[SevenNet-l3i5 (machine-learned potential)] trigonal Ca2SeF2 (space group P-3m1), using the Ca2SF2 cell parameters: c44 = 42.74 GPa, isotropic Poisson ratio (VRH) = 0.303, speed of sound (longitudinal, polycrystalline) = 5.764 km s⁻¹, polycrystalline transverse sound velocity = 3.065 km s⁻¹, θ_D from the mean sound velocity = 391.4 K
[r²SCAN] cubic TiCo4Ir (space group F-43m) (remark: doubtful): c44 = 100.8 GPa, largest atomic spin magnetic moment = 1.888 μ_B, isotropic Poisson ratio (VRH) = 0.315, speed of sound (longitudinal, polycrystalline) = 5.705 km s⁻¹, polycrystalline transverse sound velocity = 2.967 km s⁻¹, θ_D from the mean sound velocity = 430.5 K
[PET-OMAD-S (machine-learned potential)] rhombohedral GaAl4P4Sb (space group R3m): c44 = 32.44 GPa, isotropic Poisson ratio (VRH) = 0.292, H_V (empirical estimate) = 5.354 GPa, speed of sound (longitudinal, polycrystalline) = 6.129 km s⁻¹, polycrystalline transverse sound velocity = 3.322 km s⁻¹, θ_D from the mean sound velocity = 394.6 K
[PBEsol] hexagonal Sn2ZnN (space group P6_3/mmc): c44 = 28.99 GPa, isotropic Poisson ratio (VRH) = 0.350, speed of sound (longitudinal, polycrystalline) = 3.601 km s⁻¹, polycrystalline transverse sound velocity = 1.728 km s⁻¹, θ_D from the mean sound velocity = 221.9 K